DFT results

rev-vdW-DF2//r2SCAN+rVV10 run on clean Cu(111), inhibitor layer of benzotriazole (bound by benzotriazole → C6H4N3* + ½ H2), slab cell with a surface area of 1.48 nm² (remark: r2SCAN+rVV10 missed its lab check on layers' densities and losses) finished: reaction energy per added molecule (from 0 to 0.7 per nm²) = -0.71 eV, reaction energy per added molecule (from 0.7 to 1.3 per nm²) = -0.90 eV, reaction energy per added molecule (from 1.3 to 2 per nm²) = -0.98 eV, reaction energy per added molecule (from 2 to 2.7 per nm²) = -0.92 eV, reaction energy per added molecule (from 2.7 to 3.4 per nm²) = -1.03 eV, reaction energy per added molecule (from 3.4 to 4 per nm²) = -1.15 eV